Simulation summary

[r2SCAN] aluminum antimonide (111) surface (F-43m, no. 216), one face of a slab cut with steps, 21.4 Å thick, lateral cell 8.73 by 8.73 Å, included angle 60°, Sb lying 1.20 Å under that face's outermost atom (remark: the clean faces are a reconstruction, which may need heat to form; may depend on the slab's thickness): partial charge from Bader analysis = -1.62 e, minimum Sb-Al distance = 2.679 angstrom
[r2SCAN] amorphous oxide with a metal composition of In:Ga:Zn = 2:3:1, Zn atom (bonded to 5 O at 2.02 to 2.17 Å), undefected host, quenched structure no. 5 (remark: such values missed their lab check; a learned potential made the glass): ⁶⁷Zn quadrupole coupling C_Q (eQV_zz/h) = -8.9 MHz, quadrupolar asymmetry parameter η_Q = 0.73
[r2SCAN molecular dynamics] disilicon dinitride oxide, recoiling N atom, sinoite-type, c < b < a setting, 3-coordinated by Si, 200-atom cell, T = 0 K, PKA direction ~3° from [100], 59° from the closest bond direction, passing 1.1 Å from the O atom 2.5 Å ahead, one run, E_PKA = 18.8 eV: recoil atom displacement after 26.95 fs = 2.83 angstrom, recoil atom displacement after 38.87 fs = 3.51 angstrom, recoil atom displacement after 59.47 fs = 4.51 angstrom, recoil atom displacement after 89.31 fs = 4.73 angstrom, recoil atom displacement after 131.42 fs = 4.91 angstrom, recoil atom displacement after 194.57 fs = 4.75 angstrom
[optB88-vdW//rev-vdW-DF2] elementary step Si3H8* → SiH3SiH2SiH2* + H* on tetragonal WSi2(112) (Si termination) with CH3 pre-adsorbed at 4.8 per nm², in-plane cell area 1.24 nm² (remark: the same calculation in rev-vdW-DF2 missed its lab check on clean surfaces' barriers): barrier height from the adsorbed reactant to the transition state = 0.89 eV, E_a of the reverse step, with the products adsorbed apart as the reference = 0.73 eV, energy of the activated complex relative to the reactant in the gas phase = 0.37 eV, transition-state destabilization relative to the clean surface, both energies referenced to the gas (positive = less stable) = 0.66 eV
[PBEsol ΔSCF on r2SCAN+rVV10 geometries] bare Ta(110), surface Ta atom (bonded to 10 Ta, and to Si of the adsorbate; 0.1 Å above the adsorbate-free surface's top heavy atom) beside reacted SiH3(NiPr2) (split into C6H14NSi (on Ta) and 3 × H (on Ta)), coverage 0.81 per nm² (remark: its lab check passed, but had no case like this; other products may be lower): E_B(Ta 4f7/2) (E_F = 0, calibrated to one experimental line) = 22.05 eV, ΔBE(Ta 4f7/2) vs. the substrate peak = 0.48 eV
[r2SCAN] amorphous Ga-Zn oxide (Ga:Zn = 5:1), Ga atom (bonded to 5 O; 3.76 Å from the defect) at an O vacancy (charge +2; the missing O was bonded to 2 Ga and 1 Zn; nearest metals Ga at 1.6 Å, Ga at 2.4 Å, Zn at 2.8 Å, Ga at 3.4 Å and Ga at 3.6 Å) (remark: such values missed their lab check; a learned potential made the glass; the sign means little, as η is near 1): ⁷¹Ga NMR quadrupolar coupling parameter C_Q = -13.7 MHz, quadrupolar asymmetry parameter η_Q = 0.97
[rev-vdW-DF2] reaction Ta((CH3)3CN)(N(CH3)2)N* + H* → Ta((CH3)3CN)N* + HN(CH3)2* on N-terminated ε-TaN(10-11) (remark: this method missed its lab check; the saddle is only one stage's, and another may be higher; DFT didn't follow the whole path): energy barrier measured from the isolated adsorbed reactants = 2.37 eV
[binary-encounter-Bethe (BEB) theory on G0W0 levels//ωB97X-D3(BJ)] gaseous ZrCp2, name: bis(cyclopentadienyl)zirconium (remark: not checked against measurements): Maxwellian electron-impact ionization rate coefficient at T_e = 2 eV = 4.6e-15 m³/s, Maxwellian electron-impact ionization rate coefficient at T_e = 3 eV = 1.9e-14 m³/s, Maxwellian electron-impact ionization rate coefficient at T_e = 5 eV = 7.4e-14 m³/s, Maxwellian electron-impact ionization rate coefficient at T_e = 10 eV = 2.8e-13 m³/s
[r2SCAN-D4//ωB97X-D3(BJ)] gas-phase ligand exchange CoCl2 + Al(N(CH3)2)3 → Co(N(CH3)2)Cl + Al(N(CH3)2)2Cl (remark: not checked against measurements; the saddle lies below the separated products; part of the path wasn't followed, so the barrier may be higher): transition-state enthalpy at 298 K (relative to the separated reactants, quartet path) = -110.8 kJ/mol
[HSE06] rocksalt magnesia, diffusion of interstitial Mn, path: the lowest for long-range travel, charge +2 (remark: a rival form or path lies close; the supercell may bias an open shell's anisotropy; not checked against measurements): rate of change of the diffusion barrier with equibiaxial tensile strain in the (001) plane, lowest value over orientations = -307 meV/%, dE_m/dε for in-plane biaxial strain, (001) plane (ε > 0 in tension, max. over orientations) = 148 meV/%, lower limit over orientations of the slope of hopping barrier versus tensile strain, uniaxial loading along [110] = -156 meV/%, (∂E_m/∂ε)_max over orientations, uniaxial stress along [110], tension positive = 71 meV/%
[r2SCAN-D4/SMD//B3LYP-D4 with no outer waters] solution equilibrium [Ti(C2O4)2(OH)2]^2- + C2H2O4 <=> [Ti(C2O4)3]^2- + 2 H2O with water as the solvent, ligand, in any protonation state: oxalate (remark: not checked against measurements, and ωB97M-V/SMD's mean absolute error on binding constants is 9.3 log units): logarithmic equilibrium constant log K at 25 °C = 7.8
[r2SCAN] cubic Y2O3 (Ia-3), Cu on Y's site, on the Y site with 6 O neighbours at a mean 2.28 Å, net spin 2 μB at charge 0 and 1 μB at charge -1, in a metastable form at charge -1 (remark: such energies were too low in their lab check): E_em for electron capture at q = 0 (vertical, if radiative) = 2.09 eV, vertical electron photoionization energy of the defect in charge state -1 = 4.24 eV
[RPBE] ruthenium monosilicide (Pm-3m, no. 221), uniaxial tension along [100] superimposed on a constant hydrostatic tensile stress of 2 GPa, other stress components relaxed, stress and strain relative to the hydrostatic state (remark: not checked against measurements; in r2SCAN an instability sets in before the peak): ideal tensile strength σ_ideal at the first Cauchy stress maximum = 24.9 GPa, ε_eng at peak tensile stress = 10 %
[LAK on r2SCAN geometries] amorphous GaZnO_x (Ga/Zn = 2/1), O atom (bonded to 3 Ga; 3.04 Å from the defect) at an O vacancy (charge +2; the missing O was bonded to 3 Ga; nearest metals Ga at 2.0 Å, Ga at 2.5 Å, Ga at 3.1 Å, Ga at 3.5 Å and Ga at 3.5 Å) (remark: such values missed their lab check; a learned potential made the glass): C_Q (e²qQ/h) of ¹⁷O = 5.88 MHz
[PBEsol + non-self-consistent spin-orbit coupling on rescaled r2SCAN geometries] hafnium disilicide (Cmcm, no. 63), free-standing 0.97 nm thick (010) film, [100] transport at 300 K, 6 atomic layers, two Si-terminated surfaces with an as-cut outer Si–Hf interlayer distance of 2.10 Å (remark: not checked against measurements): Sharvin conductance per unit width = 10.1 G₀/nm, Sharvin conductance per unit area = 0.812 ×10¹⁵ S/m², area-normalized ballistic conductance relative to bulk = 2.20, fraction of bulk conductivity at the same constant scattering time = 1.47
[r2SCAN+rVV10//rev-vdW-DF2] the reaction CH3N(CH3)CH2CHN(CH3)CH3* → CH3N(CH3)CH2CH* + N(CH3)2* on Ni/Si-terminated NiSi(010) (axes b < a < c) (remark: the same calculation in rev-vdW-DF2 missed its lab check): barrier height from the adsorbed reactant to the transition state = 0.80 eV
[r2SCAN] bulk GaN (P63mc) in which chlorine occupies 2.78% of the nitrogen positions (impurity density 1.2×10²¹ cm⁻³), periodic charge-neutral doping, pristine r2SCAN lattice constants, SOC not included (remark: the same calculation in HSE06 missed its lab check): electron optical effective mass = 0.642 m0, bare free-carrier plasmon energy = 2.29 eV
[RPBE//r2SCAN+rVV10] initially pristine ZrN (100), with 9.5 N per nm² replaced by O, reaction N(surface) + H2O(g) + 1/2 H2(g) → O(surface) + NH3(g), surface area of 0.84 nm² per cell (remark: not checked against measurements): average reaction energy from zero to this coverage = -0.11 eV, average ΔE of reaction over the coverage range from 7.2 per nm² to the present coverage = -0.14 eV
[r2SCAN+rVV10] Cl-covered Rh(111) at a coverage of 16.1 Cl atoms/nm², starting from the clean surface, surface area of 0.75 nm² per cell (remark: a rebuilt layer, which a real surface needn't reach; r2SCAN+rVV10's magnetism here may be an artefact): mean Bader charge of lifted surface Rh bonded to 5 Cl from the added atoms, before modification = -0.05 e, average Bader charge after modification on lifted surface Rh bonded to 5 added Cl = 0.97 e
[r2SCAN+rVV10] bare molybdenum (110) substrate, band of the antisymmetric Mo-N stretch of NH2 bonded to two Mo (2 modes per cell) at the reacting site after the step N2H4 → NH2* + NH2* (N2H4 dissociates at its N-N bond), in-plane cell area of 1.1 nm² (remark: such values missed their lab check in r2SCAN+rVV10; the product may have lower forms): intensity-weighted band center in the harmonic approximation = 338 cm⁻¹, harmonic wavenumber after deuteration (H → D) = 317 cm⁻¹
[HSE06 on r2SCAN geometries] amorphous InZnO_x (In/Zn = 2/1), Zn atom (bonded to 4 O; to 5 O without the defect; 2.46 Å from the defect) at interstitial H (charge -1; as H on metal; nearest metals In at 1.8 Å, Zn at 2.2 Å, Zn at 2.5 Å, In at 2.7 Å and In at 3.0 Å) (remark: such values missed their lab check; a learned potential made the glass; usually not the lowest form at this charge; includes a lasting rearrangement of the glass): ⁶⁷Zn quadrupole coupling C_Q (eQV_zz/h) = 23.8 MHz
[PBEsol on r2SCAN+rVV10 geometries] a free-standing (-111) film of 6 cation layers cut from monoclinic (P21/c) ZrO2, bare, doped with 2 Dy for Zr and 1 O vacancy per 44 Å² cell, dopants in the second cation layer (remark: the same calculation in r2SCAN+rVV10 missed its lab check; includes a move of the O vacancy to the surface): ΔE_seg(Dy) relative to the middle of the film, < 0 if favorable = -0.514 eV per Dy
[r2SCAN] interstitial Ge in Si-rich a-SiN:H (13 at.% H), charge +4 e, most stable site in each amorphous cell, cell-averaged (remark: this method missed its lab check; the glass is a bond-switching model): shortest interatomic distance from Ge = 1.83 angstrom
[HSE06] zinc-blende ZnTe, B on Zn's site, charge +1: isotropic on-site force constant of B = 8.6 eV/Å²